{"formula": "clean TiN (100) facet", "case": "RuO4 adsorbed on a full inhibitor layer of 1-hexyne (bound by BuCCH → C6H9* + ½ H2; 5.6 per nm²), 1.78 nm² supercell", "xc": "transition-state theory on r2SCAN+rVV10", "remark": "not checked against measurements; it binds more strongly between the inhibitors; its electronic state is in doubt; the adsorbed precursor is ionized, so this holds only at about one per cell; with estimated vibrations", "Arrhenius activation energy of molecular desorption at 250 °C [eV]": 0.70, "log10 of the prefactor of molecular desorption in s⁻¹ at 250 °C": 15.4, "log10 of the molecular desorption rate constant in s⁻¹ at 150 °C": 7.0, "log10 of the molecular desorption rate constant in s⁻¹ at 250 °C": 8.6, "log10 of the molecular desorption rate constant in s⁻¹ at 350 °C": 9.7}
{"formula": "bare Ru(10-10)", "case": "bis(ethylcyclopentadienyl)ruthenium adsorbed on a full inhibitor layer of (dimethylamino)trimethylsilane (bound by SiMe3(NMe2) → SiC5H14N* + ½ H2; 2.2 per nm²), 0.92 nm² cell", "xc": "transition-state theory on optB88-vdW//r2SCAN+rVV10", "remark": "not checked against measurements; its electronic state is in doubt; r2SCAN+rVV10's magnetism here may be an artefact; with estimated vibrations", "Arrhenius activation energy of molecular desorption at 250 °C [eV]": 1.23, "log10 of the molecular desorption rate constant in s⁻¹ at 150 °C": 3.6, "log10 of the molecular desorption rate constant in s⁻¹ at 250 °C": 6.4, "log10 of the molecular desorption rate constant in s⁻¹ at 350 °C": 8.3}
{"formula": "OH-terminated amorphous HfO2 (6.7 OH nm⁻²)", "case": "MoOCl4 adsorbed, 1.19 nm² supercell", "xc": "transition-state theory on HSE06-D3(BJ)//r2SCAN+rVV10", "remark": "not checked against measurements; includes a rearrangement of the surface; one patch of a glass that a learned potential made", "Arrhenius activation energy of molecular desorption at 250 °C [eV]": 2.18, "log10 of the molecular desorption rate constant in s⁻¹ at 150 °C": -8.1, "log10 of the molecular desorption rate constant in s⁻¹ at 250 °C": -3.1, "log10 of the molecular desorption rate constant in s⁻¹ at 350 °C": 0.2, "log10 of the molecular desorption rate constant in s⁻¹ at 450 °C": 2.6}
{"formula": "a-SiO2 with 4.1 F/nm²", "case": "MoOCl4 adsorbed, 1.45 nm² supercell", "xc": "transition-state theory on r2SCAN+rVV10", "remark": "not checked against measurements; one patch of a glass that a learned potential made; the slab has a lower form", "Arrhenius activation energy of molecular desorption at 250 °C [eV]": 0.58, "log10 of the prefactor of molecular desorption in s⁻¹ at 250 °C": 16.9, "log10 of the molecular desorption rate constant in s⁻¹ at 150 °C": 10.0, "log10 of the molecular desorption rate constant in s⁻¹ at 250 °C": 11.3, "log10 of the molecular desorption rate constant in s⁻¹ at 350 °C": 12.2, "log10 of the molecular desorption rate constant in s⁻¹ at 450 °C": 12.8}
{"formula": "bare tungsten(110)", "case": "TaCl5 adsorbed on a full inhibitor layer of aniline (bound by aniline → C6H6N* + ½ H2; 2.7 per nm²), less one molecule per cell,, 1.48 nm² supercell", "xc": "transition-state theory on rev-vdW-DF2//r2SCAN+rVV10", "remark": "not checked against measurements; with estimated vibrations", "Arrhenius activation energy of molecular desorption at 400 °C [eV]": 3.21, "log10 of the molecular desorption rate constant in s⁻¹ at 250 °C": -13.1, "log10 of the molecular desorption rate constant in s⁻¹ at 400 °C": -6.2, "log10 of the molecular desorption rate constant in s⁻¹ at 550 °C": -1.8}